Computed values

Compound  System  Method  Remark  Result
amorphous In-Ga oxide (In:Ga = 3:1)  In atom (bonded to 5 O; 3.62 Å from the defect) at an O vacancy (charge +2; the missing O was bonded to 3 In; nearest metals In at 2.2 Å, In at 2.3 Å, In at 2.3 Å, In at 3.6 Å and In at 3.6 Å)  r2SCAN meta-GGA  such values missed their lab check, which had only other elements; a learned potential made the glass  C_Q(¹¹⁵In) 183 MHz; quadrupolar asymmetry 0.39
a-In–Ga–Zn–O with cation ratio In:Ga:Zn = 10:1:1  In atom (bonded to 5 O; to 6 O without the defect; 2.21 Å from the defect) at an O vacancy (charge +2; the missing O was bonded to 2 In and 1 Ga; nearest metals In at 2.0 Å, In at 2.2 Å, Ga at 2.3 Å, In at 3.6 Å and Zn at 3.8 Å)  LAK on r²SCAN geometries  such values missed their lab check, which had only other elements; a learned potential made the glass; includes a lasting rearrangement of the glass  C_Q(¹¹⁵In) 232 MHz
amorphous InGaZnO4 (cooled at 270 K/ps)  In atom (bonded to 5 O at 2.04 to 2.27 Å), defect-free, quenched sample 8  LAK on r²SCAN geometries  such values missed their lab check, which had only other elements; a learned potential made the glass  C_Q(¹¹⁵In) -273 MHz
a-In–Ga–Zn–O with cation ratio In:Ga:Zn = 2:1:1  In atom (bonded to 6 O at 2.06 to 2.56 Å), quenched sample no. 4, free of defects  r2SCAN meta-GGA  such values missed their lab check, which had only other elements; a learned potential made the glass  C_Q(¹¹⁵In) 279 MHz; quadrupolar asymmetry 0.44
a-In–Ga–Zn–O with cation ratio In:Ga:Zn = 4:1:1  In atom (bonded to 5 O and 1 H; to 5 O without the defect; 2.23 Å from the defect) at an O vacancy holding two H (charge 0; as two H on metals; the missing O was bonded to 4 In; nearest metals In at 2.2 Å, In at 2.2 Å, In at 2.2 Å, In at 2.3 Å and In at 3.7 Å)  LAK on r²SCAN geometries  such values missed their lab check, which had only other elements; a learned potential made the glass; includes a lasting rearrangement of the glass; the sign means little, as η is near 1  C_Q(¹¹⁵In) -208 MHz
In2O3 in the amorphous state  In atom (bonded to 6 O; 3.19 Å from the defect) at interstitial H (charge -1; as a hydroxyl; nearest metals In at 2.7 Å, In at 2.7 Å, In at 2.8 Å, In at 3.0 Å and In at 3.1 Å)  r2SCAN meta-GGA  such values missed their lab check, which had only other elements; a learned potential made the glass; it may ionize in a larger cell; metals trap two of the electrons, and in HSE06 such forms are almost never as stable as charge +1  C_Q(¹¹⁵In) 189 MHz; quadrupolar asymmetry 0.36
a-In–Ga–Zn–O with cation ratio In:Ga:Zn = 4:2:3  In atom (bonded to 5 O at 2.09 to 2.18 Å), quenched sample no. 3, free of defects  r²SCAN with semicore states  such values missed their lab check, which had only other elements; a learned potential made the glass  C_Q(¹¹⁵In) 254 MHz